Computed values

crystal & space group & system & method & remark & result \\
\hline
molybdenum (Mo) & Im3̄m & ordered alloy with Al on 1 of 16 Mo sites, neutral Mo15Al cell of symmetry Pm-3m, in tension along [100], other stresses relaxed & DFT-r2SCAN & not checked against measurements; earlier instabilities weren't tested & ideal tensile strength (first peak of the true stress) 27.2 GPa; engineering tensile strain at the peak stress 13.6 %; change in the ideal tensile strength from the pure host's -13.8 % \\
Ru & P63/mmc & ordered alloy with S on 1 of 16 Ru sites, neutral Ru15S cell of symmetry Pm, in tension along [0001], other stresses relaxed & DFT-PBEsol & not checked against measurements; the cell distorts with no load, and only one orientation of that was followed; earlier instabilities weren't tested; the pure host has one before its peak & ideal tensile strength (first peak of the true stress) 31.2 GPa; engineering tensile strain at the peak stress 9.4 %; change in the ideal tensile strength from the pure host's -34.5 % \\
Ge substituting for Cu at the Σ5 (310)[001] symmetric tilt grain boundary in fcc Cu & - & one Ge atom per 0.20 nm² of boundary, pulled along its normal at 0 K with the lateral lattice held, 40-site bicrystal 3.6 Å across at its narrowest with boundaries 12 Å apart & DFT-r2SCAN & not checked against measurements; usually a few % past an instability & ideal tensile strength (the highest normal stress) 13.8 GPa \\